Computed values

SevenNet-l3i5 (machine-learned potential) predicts that RuTaHf$_2$ [#123] (remark: without LO-TO splitting) has a highest zone-center phonon frequency of 159 cm-1.
HISS predicts that SiGeCl4 [Pmn21] has a calculated band gap of 3.20 eV.
PBEsol predicts that HfVWSi6 [Fmm2] has an elastic Debye temperature of 575.0 K.
PBEsol gives Mn6GaSn2Si3 [Cmmm] a lowest optical phonon at the zone centre (negative if imaginary) of -54.36 cm⁻¹.